crystal & symmetry & system & functional & result \\
\hline
Cu2SrTe2 & No. 139 & -1.2% uniaxial strain along [100] & r2SCAN & average volume per atom 24 Å³ per atom \\
MgTi3C & No. 221 & - & PBEsol & DOS within ~0.2 eV of EF 0.592 states/eV per atom; G_VRH 104.4 GPa; VRH Young's modulus 251.2 GPa; C11 305.5 GPa; C12 58.92 GPa; C44 93.37 GPa \\